First-principles data

Within r2SCAN, a thin film exposing the (100) face of ZrIn$_3$ (about 11 Å thick, with Al for the outermost In) is found to have a density of states N(E) averaged over approximately E$_F$ ± 0.2 eV of 0.606 states/eV per atom.

Within r2SCAN, a (101) film of Ti4PtZn (about 9 Å thick) is found to have a density of states N(E) averaged over approximately E$_F$ ± 0.2 eV of 0.936 states/eV per atom.

the (1 1 0) TiIrO$_4$ surface [I4$_1$md] (4.6 Å film) was studied in r2SCAN, where its density of states N(E) averaged over approximately E$_F$ ± 0.2 eV equals 0.813 states/eV per atom.

Within PBEsol, the (010) surface of Y2CrMoCSi2 [Cm] (5.6 Å film) is found to have a density of states N(E) averaged over approximately E$_F$ ± 0.2 eV of 0.658 states/eV per atom, a spin polarization near E$_F$ of -3.13 % and a largest single-site spin moment (m$_{max}$) of 0.761 Bohr magnetons.

Within r2SCAN, the (10-11) surface of Mg3Ga [R-3m] (10.4 Å film) (remark: doubtful: the cells may differ in a second way, such as a distortion that only some of them made, so their differences needn't come from the stated change) is found to have a density of states N(E) averaged over approximately E$_F$ ± 0.2 eV of 0.279 states/eV per atom.

Within r2SCAN, the (11$\bar{2}$0) CaVGe$_3$ surface [P6$_3$/mmc] (9.2 Å film) (remark: doubtful: the cells may be in different spin or electronic states, so their differences needn't come from the stated change) is found to have a density of states N(E) averaged over approximately E$_F$ ± 0.2 eV of 0.404 states/eV per atom.

Within r2SCAN, the (101) surface of CuInSn [P42/mmc] (10.9 Å film) is found to have a density of states N(E) averaged over approximately E$_F$ ± 0.2 eV of 0.366 states/eV per atom.

The (110) surface of Pt3Au [Pmmm] (6.9 Å film) was studied in AM05 (remark: doubtful), where its density of states N(E) averaged over approximately E$_F$ ± 0.2 eV equals 1.571 states/eV per atom.

Within HSE06, the (1 1 0) CaLaS$_2$ surface [P4/mmm] (14.3 Å film) is found to have a density of states N(E) averaged over approximately E$_F$ ± 0.2 eV of 0.282 states/eV per atom.

CaIrGa$_3$ [I4mm] was studied in r2SCAN-L, where its density of states N(E) averaged over approximately E$_F$ ± 0.2 eV equals 0.474 states/eV per atom.

Within r2SCAN+SOC, the (11$\bar{2}$0) La$_4$AuAg$_2$Ga surface [R$\bar{3}$m] (7.9 Å film) is found to have a density of states N(E) averaged over approximately E$_F$ ± 0.2 eV of 0.900 states/eV per atom.

The (001) surface of Ag4Si [P-421c] (8.6 Å film) was studied in PBEsol, where its density of states N(E) averaged over approximately E$_F$ ± 0.2 eV equals 0.379 states/eV per atom.

Within BEEF-vdW, the (1 1 0) NiAg$_8$ surface [I4/mmm] (18.0 Å film) is found to have a density of states N(E) averaged over approximately E$_F$ ± 0.2 eV of 0.336 states/eV per atom.

the (11$\bar{2}$0) CaAu$_2$AgAl$_2$ surface [P$\bar{3}$m1] (6.6 Å film) was studied in r2SCAN+SOC, where its density of states N(E) averaged over approximately E$_F$ ± 0.2 eV equals 0.443 states/eV per atom.

the (0 0 1) Co$_2$PtNi$_8$ surface [C2/m] (5.4 Å film) was studied in r2SCAN, where its density of states N(E) averaged over approximately E$_F$ ± 0.2 eV equals 1.144 states/eV per atom, its spin polarization near E$_F$ equals -71.90 % and its largest single-site spin moment (m$_{max}$) equals 2.158 Bohr magnetons.

Within v2-sregTM, InGa3N2Sb2 [Cm] is found to have a density of states N(E) averaged over approximately E$_F$ ± 0.2 eV of 0.132 states/eV per atom.

Within HSE06, the (1 1 0) InTeS surface [Cmcm] (11.3 Å film) is found to have a density of states N(E) averaged over approximately E$_F$ ± 0.2 eV of 0.187 states/eV per atom.

The (100) surface of LaIrSn3 [I4mm] (9.5 Å film) was studied in r2SCAN+SOC (remark: doubtful), where its density of states N(E) averaged over approximately E$_F$ ± 0.2 eV equals 0.453 states/eV per atom.

the (0001) IrPt$_3$Sb$_8$ surface [R$\bar{3}$] (7.5 Å film) was studied in PBEsol, where its density of states N(E) averaged over approximately E$_F$ ± 0.2 eV equals 0.633 states/eV per atom.

the (1 0 0) Pd$_5$Se$_4$ surface [P2$_1$/c] (12.9 Å film) was studied in optB88-vdW, where its density of states N(E) averaged over approximately E$_F$ ± 0.2 eV equals 0.536 states/eV per atom.

the (11$\bar{2}$0) ordered Zr$_{0.75}$Ti$_{0.25}$As surface [P3m1] (9.3 Å film) was studied in r2SCAN, where its density of states N(E) averaged over approximately E$_F$ ± 0.2 eV equals 0.571 states/eV per atom.

Within HSE06, a thin film exposing the (100) face of Ir$_2$CoZn (about 9 Å thick, with Mn for the outermost Co) is found to have a density of states N(E) averaged over approximately E$_F$ ± 0.2 eV of 0.435 states/eV per atom, a spin polarization near E$_F$ of 9.37 % and a largest single-site spin moment (m$_{max}$) of 4.250 Bohr magnetons.

the (10$\bar{1}$0) Mg$_2$Ni$_3$P surface [P6$_3$/mmc] (8.5 Å film) was studied in r2SCAN, where its density of states N(E) averaged over approximately E$_F$ ± 0.2 eV equals 0.580 states/eV per atom.

Within LDA, the (001) surface of Sc2TaNbGe2 [P-4m2] (7.4 Å film) (remark: doubtful) is found to have a density of states N(E) averaged over approximately E$_F$ ± 0.2 eV of 1.068 states/eV per atom.